{"formula": "OH⁻ loss from TiCl3(OH)⁻ to form TiCl3 in the gas phase", "xc": "ωB97M-V//ωB97X-D3(BJ)", "remark": "not checked against measurements", "0 K dissociation energy [eV]": 5.05}
{"formula": "gaseous InH2(OEt)", "case": "name: ethoxodihydridoindium", "xc": "ωB97X-D3(BJ)", "vibrational zero-point energy [eV]": 2.239}
{"formula": "free-standing h-BN monolayer with one H2O molecule on it and a four-atom pore (one N and its three neighbours removed) whose 6 edge atoms are replaced by O", "case": "in its physisorption well", "xc": "r2SCAN+rVV10", "calculated occupied–unoccupied gap at the Brillouin-zone centre (68-atom periodic sheet) [eV]": 5.26}
{"formula": "Al-doped 4H-SiC (P6₃mc, 3.0×10²¹ cm⁻³, 6.25% of C sites substituted)", "case": "periodic array of neutral dopants, site beside 4 Si (hexagonal), at the undoped r2SCAN lattice, site symmetry 3m, no spin-orbit coupling", "xc": "TASK on r2SCAN geometries", "remark": "not checked against measurements; another form is close in energy, and other methods may prefer it", "calculated mean energy of the second-lowest majority-spin impurity band in the gap (above the valence band edge) [eV]": 1.47, "calculated bottom of the second-lowest majority-spin impurity band in the gap (above the valence band edge) [eV]": 1.03, "calculated top of the second-lowest majority-spin impurity band in the gap (above the valence band edge) [eV]": 2.91, "filling of the second-lowest majority-spin impurity band in the gap [%]": 97, "share on Al of the second-lowest majority-spin impurity band in the gap [%]": 22, "contribution of the neighbors of Al to the second-lowest majority-spin impurity band in the gap [%]": 32}
{"formula": "MeNH2 adsorbed on amorphous HfO2 with 6.7 OH per nm²", "case": "coverage 0.84 per nm², intact", "xc": "RPA@PBEsol//r2SCAN+rVV10", "remark": "not checked against measurements; one small patch, and a learned potential made the glass", "Ead (negative values indicate attraction to the surface) [eV]": -1.11}
{"formula": "gaseous AlHEt2", "xc": "PBE0-D3(BJ)", "dipole moment [D]": 0.69, "energy of the highest occupied molecular orbital [eV]": -7.09, "calculated E_LUMO − E_HOMO [eV]": 6.18, "zero-point energy (ZPE) [kJ mol⁻¹]": 354.6, "standard molar entropy S°_m(298 K) [J/(mol K)]": 377, "harmonic frequency of the mode with the highest IR intensity [1/cm]": 697}
{"formula": "gas-phase reaction BH2(NEt2) → BH(NEt2) + H", "xc": "a collision-limit estimate on ωB97M(2)//PBE0-D3(BJ)", "remark": "not checked against measurements", "upper limit of log10 k∞ (k∞ in s⁻¹) at 200 °C": -32.0, "upper limit of log10 k∞ (k∞ in s⁻¹) at 300 °C": -23.4, "upper limit of log10 k∞ (k∞ in s⁻¹) at 400 °C": -17.3}
{"formula": "Si segregated at the Σ7 (21-30)[0001] symmetric tilt grain boundary in hcp Ru", "case": "one solute atom per 0.61 nm²", "xc": "RPBE", "remark": "only its sign in r2SCAN was checked against measurements; the host has moments that may be an artifact", "ΔW_sep per solute atom (Rice-Wang), solute at the most stable site of either fracture surface, negative for embrittlement [eV]": -0.52}
{"formula": "Ta2N (tantalum heminitride)", "sg": "P-3m1", "case": "C randomly substituted for N, 3.0 per 100 lattice sites, or 9% of the N sites", "xc": "PBEsol", "typical nearest-neighbor distance d(C–C) [Å]": 4.72, "typical shortest C–N distance for each C atom [Å]": 3.08, "typical shortest C–Ta distance for each C atom [Å]": 2.16, "typical nearest-neighbor distance d(N–N) [Å]": 3.08, "typical shortest N–Ta distance for each N atom [Å]": 2.16, "typical nearest-neighbor distance d(Ta–Ta) [Å]": 2.96}
{"formula": "Al in place of Hf paired with a vacancy of O at the 180° domain wall on (010) in polar orthorhombic (Pca21) Hf0.5Zr0.5O2", "case": "with the tetragonal pattern kept and the polar layers in register, cations ordered in planes that alternate along c, charge +1, defect at (0, 0, 0) and (0.25, -0.25, -0.25) of the non-polar parent's cell, 3-fold O site, one defect per 53 Å² of wall", "xc": "HSE06 on r2SCAN+rVV10 geometries", "remark": "not checked against measurements; the wall slides freely from some places; the wall is held partway through a step, so it depends on the defects' spacing; uncorrected for its images' field, which can attract the wall", "defect–domain-wall binding energy (positive = attractive) [eV]": 0.351}
{"formula": "ZrO2:Si (6.25 cat%) in the monoclinic P21/c phase", "case": "stress-free, one quasi-random Zr30Si2O64 cell", "xc": "r2SCAN+rVV10", "remark": "not checked against measurements", "ΔE vs. Pca2_1 [meV per formula unit]": -27.8}
{"formula": "substitutional Na on the Cu site in amorphous Cu50Ta50", "case": "mean over sites", "xc": "r2SCAN", "remark": "not checked against measurements; a learned potential made the glass; only 2 sites gave a value", "E_f of the substitutional defect relative to bulk Na and bulk Cu [eV]": 2.64}
{"formula": "Ti-substituted Pca2₁ Hf0.5Zr0.5O2, 9.38% of cation sites", "case": "stress-free, one quasi-random Zr15Hf14Ti3O64 cell, uniform polarization reversal with oxygen crossing the cation planes, through Pbcm", "xc": "r2SCAN", "remark": "the same calculation in r2SCAN+rVV10 missed its lab check; real films switch at far lower fields", "ideal coercive field from the steepest point of the switching energy profile, forward [MV/cm]": 14.4, "ideal coercive field from the steepest point of the switching energy profile, backward [MV/cm]": 14.4}
{"formula": "corundum (aluminium oxide)", "case": "C_O–N_O complex, charge +3, atom: N with 1 C at 1.29 Å and 3 Al at 1.93 to 2.15 Å, part of the defect", "xc": "r2SCAN", "net Bader charge on N in the ground state [e]": -1.79}
{"formula": "gas-phase electron-impact dissociative ionization HfH2F + e⁻ → H⁺ + HfHF + 2e⁻", "xc": "B2GP-PLYP-D3(BJ)//ωB97X-D3(BJ)", "remark": "not checked against measurements; a structure keeps a stray imaginary mode", "thermodynamic threshold (T = 0 K) [eV]": 16.77}
{"formula": "low-density a-InGaZnO4 model with ρ = 5.53 g·cm⁻³", "case": "O atom (neighbours Ga at 1.84 Å (which has 4 O), Zn at 1.92 Å (4 O), In at 2.07 Å (5 O)), defect-free, quenched sample 8", "xc": "HSE06 ΔSCF on r2SCAN geometries", "remark": "not checked against measurements; a learned potential made the glass", "XPS chemical shift ΔEb of the O 1s level relative to its mean in the defect-free film [eV]": 0.51}
{"formula": "gaseous AlMe2(Me-amd)", "case": "name: (N,N'-dimethylacetamidinato)dimethylaluminium", "xc": "ωB97M-V//ωB97X-D3(BJ)", "remark": "not checked against measurements", "IE_v [eV]": 8.03, "adiabatic ionization energy (AIE) [eV]": 7.70}
{"formula": "gas-phase dissociative electron attachment e⁻ + AsMe2(SMe) → AsMe2⁻ + SMe", "xc": "PBE0-D3(BJ)//ωB97X-D3(BJ)", "remark": "not checked against measurements", "thermodynamic threshold (T = 0 K) [eV]": 2.02}
{"formula": "uncovered (111) face of CoSi2 with a terminal silicon–cobalt–silicon trilayer", "case": "Hf atom (bonded to 4 Cl, and to Co and 2 Si of the surface) of intact adsorbed HfCl4, coverage 0.91 per nm²", "xc": "RPBE ΔSCF on r2SCAN+rVV10 geometries", "remark": "not checked against measurements; at best metastable, as a reacted form is lower; less sure for a transition metal in a compound", "EB(Hf 4f7/2) + Φ(adsorbate-free surface) − EB(Hf 4f7/2 of Hf bonded to 4 Cl in gas-phase HfCl4) [eV]": -2.97}
{"formula": "aqueous conversion of [SrCl(OH)(H2O)5] (distorted pentagonal bipyramidal, singlet) to [SrCl(OH)(H2O)3] (trigonal bipyramidal, singlet)", "case": "balanced by liquid water", "xc": "LC-ωPBE-D3(BJ)/SMD//B3LYP-D4 with no outer waters", "remark": "not checked against measurements", "standard Gibbs energy difference (products − reactants) at 25 °C [kJ mol⁻¹]": 13.3}
{"formula": "the gas-phase ligand exchange ScBr3 + Zn(C2H5)2 → Sc(C2H5)Br2 + Zn(C2H5)Br", "xc": "PW6B95-D3(BJ)//ωB97X-D3(BJ)", "remark": "not checked against measurements", "ΔrH(298 K) [kJ mol⁻¹]": 16.7}
{"formula": "β-gallia", "sg": "C2/m", "case": "Si_Ga–O_i complex, in its lowest form at each charge", "xc": "r2SCAN", "remark": "not checked against measurements", "charge-state -1 relaxation volume, Fermi level pinned to the valence band edge [Å³]": 6.4, "defect relaxation volume in charge state -1 at EF = E_CBM [Å³]": -0.9, "rate of change of the formation energy with equibiaxial tensile strain in (001), charge -1, Fermi level at the top of the valence band [meV/%]": -109, "formation energy change per unit tensile strain under [100] uniaxial stress, q = -1, EF at the valence band maximum [meV/%]": -3}
{"formula": "gaseous Fe(CO)4(NCMe)", "case": "name: (acetonitrile)tetracarbonyliron", "xc": "binary-encounter-Bethe (BEB) theory on Hartree-Fock orbitals with an ωB97M-V threshold", "remark": "not checked against measurements; its ionization threshold is unsure; Hartree-Fock's electronic state may differ from DFT's", "peak electron-impact total ionization cross section (TICS) [Å²]": 19.5, "incident electron energy at maximum ionization cross section [eV]": 98}
{"formula": "clean NiSi(010) (Pnma setting, b the shortest axis)", "case": "F atom (in CH2F; bonded to C) of reacted CH2F2 (split into CH2F (on Si) and F (on Si)), coverage 0.89 per nm²", "xc": "r2SCAN ΔSCF on r2SCAN+rVV10 geometries", "remark": "not checked against measurements; the thin slab distorts; the surface is metastable, as it has a lower form; other products may be lower", "BE(F 1s) + Φ(adsorbate-free surface) − BE(F 1s, F bonded to C in CH2F2 gas) [eV]": -3.58, "initial-state contribution to the F 1s core-level shift relative to F bonded to C in gas-phase CH2F2, with the work function of the adsorbate-free surface added [eV]": -0.63, "final-state effect on the F 1s core-electron binding energy shift from F bonded to C in gaseous CH2F2, with energy scales aligned by adding the adsorbate-free surface's work function [eV]": -2.95}